Computed values

[r2SCAN meta-GGA] CuAu-ordered InCuS2 (space group P-4m2), using the YCuS2 cell parameters: mean nearest-neighbor separation = 2.411 Å, average nearest-neighbor distance at the 6-coordinate In site = 2.921 Å
[r²SCAN+D3(BJ)] TeSe2 (space group C2), ε_biax = -2.25% in the (010) plane, all other strains zero (remark: doubtful: two programs disagree under rev-vdW-DF2): mean nearest-neighbor separation = 2.487 Å, minimum first-shell coordination distance d_min of Se = 2.430 Å, longest Se bond length in the first coordination shell = 2.601 Å
[r2SCAN meta-GGA] Rb2K2BeAsP (space group R3m), -3% axial strain along [11-20] at fixed cross-section: mean nearest-neighbor separation = 2.809 Å, minimum first-shell coordination distance d_min of P = 1.975 Å, longest P bond length in the first coordination shell = 1.975 Å
[r2SCAN meta-GGA] Si3C (space group R3m), pressurized to 10 GPa: mean nearest-neighbor separation = 1.978 Å, minimum first-shell coordination distance d_min of Si = 1.875 Å, longest Si bond length in the first coordination shell = 2.293 Å
[r2SCAN meta-GGA] LuYTl2Te3S (space group Pm), using the LaYTl2Te3S cell parameters: mean nearest-neighbor separation = 3.034 Å, average nearest-neighbor distance at the 6-coordinate Lu site = 3.032 Å
[r2SCAN meta-GGA] Cd2Zn3 (space group P-3m1), using the Au2Zn3 cell parameters: mean nearest-neighbor separation = 2.561 Å, average nearest-neighbor distance at the 11-coordinate Cd site = 2.767 Å
[r2SCAN meta-GGA] ScInGa2N4 (space group P2/m), +3% axial strain along [001] at fixed cross-section: mean nearest-neighbor separation = 2.187 Å, minimum first-shell coordination distance d_min of N = 2.139 Å, longest N bond length in the first coordination shell = 2.325 Å
[r2SCAN meta-GGA] Ti2V3Pd (space group R-3m), using the Ti2V3Ni cell parameters: mean nearest-neighbor separation = 2.580 Å, average nearest-neighbor distance at the 6-coordinate Pd site = 2.498 Å
[r2SCAN meta-GGA] Ti4ZnInN2 (space group P-6m2), -3% uniaxial strain along [1-100], other dimensions held: mean nearest-neighbor separation = 2.250 Å, minimum first-shell coordination distance d_min of N = 2.045 Å, longest N bond length in the first coordination shell = 2.080 Å
[r2SCAN meta-GGA] Al2PAs (space group P-4m2), +2.4% axial strain along [001] at fixed cross-section: mean nearest-neighbor separation = 2.419 Å, minimum first-shell coordination distance d_min of As = 2.460 Å, longest As bond length in the first coordination shell = 2.460 Å
[r2SCAN meta-GGA] K2Tl3InBr6 (space group C2), ε_biax = +1.5% in the (001) plane, all other strains zero: mean nearest-neighbor separation = 3.336 Å, minimum first-shell coordination distance d_min of Br = 3.323 Å, longest Br bond length in the first coordination shell = 3.408 Å
[r2SCAN meta-GGA] Ba2ZnO2Br2 (space group C2/m), using the Sr2ZnO2Br2 cell parameters: mean nearest-neighbor separation = 2.361 Å, average nearest-neighbor distance at the 3-coordinate Ba site = 2.525 Å